First-principles data

Crystal, Symmetry, Case, Functional, Remark, Work function [eV], experimental value
Li2Pt, #191, "(11-20) face, film thickness 10.4 Å", PBE, -, 3.53, -
NbP, I41md, "(110) surface, 4.7 Å film", vdW-DF-C09, -, 4.68, -
NiGe, -, "(100) thin film, ca. 8 Å thick", optB86b-vdW, -, 4.78, -
ZrSnTe4, #10, "2D form, thickness 1 layer", PBE, -, 5.13, -
FeB-type HfSi, -, "(100) face, film thickness 10.2 Å", LDA, -, 3.09, -
WGeSi, #12, "(100) face, film thickness 4.1 Å", PBEsol, -, 4.79, -
In, -, "(111) film, about 10 Å thick, with Mg for the outermost In", PBE, -, 3.96, -
HgIn, -, "(11-20) thin film, ≈7 Å thick, Hg → Pb substitution at the outermost Hg sites", LDA, doubtful, 4.11, -
FeNiB, #69, "(110) face, film thickness 3.6 Å", LDA, -, 4.61, -
α-ThSi2, -, "(110) face, film thickness 4.3 Å", r2SCAN, -, 3.63, -
Ti2NbN3, #139, "(001) face, film thickness 19.2 Å", r2SCAN, -, 3.09, -
trigonal Te, -, "(10-11) face, film thickness 5.3 Å", PBE, -, 5.04, Te (P3121): work function 4.72 eV
WMo2, Fmmm, "(100) surface, 7.8 Å film", WC, -, 3.75, -
rutile VO2, -, "(001) face, film thickness 7.0 Å", AM05, -, 4.55, VO2 (P21/c): work function 4.81 eV
Ta3Ge4Si2, #5, "(001) face, film thickness 13.4 Å", MS2, -, 4.36, -
Co4HfZrSi4, C2/m, "(010) surface, 3.7 Å film", r2SCAN+rVV10, -, 4.77, -
NbMo5, -, "(100) thin film, thickness ≈ 8 Å, indexed as {111} in the underlying cubic cell, W substituted for the outermost Mo", PBE, -, 4.15, -
ZrTa, #65, "(010) face, film thickness 9.5 Å", PBEsol, -, 4.16, -
FeCo3, #221, "(111) face, film thickness 8.0 Å", LDA, -, 5.34, -
MoCr2Si6, C222, "(001) surface, 19.3 Å film", r2SCAN, doubtful, 4.18, -
TaNbC, #156, "(11-20) face, film thickness 7.8 Å", PBEsol, -, 3.56, -
rock-salt TiN, -, "(110) face, film thickness 7.5 Å", rVV10, -, 3.38, TiN (Fm-3m): work function 3.75 eV
Ru2ZnSi, #123, "(110) face, film thickness 6.2 Å", PBEsol, -, 4.85, -
WC-type NbN, -, "(11-20) face, film thickness 4.4 Å", PBEsol, -, 3.89, NbN (phase not stated): work function 3.92 eV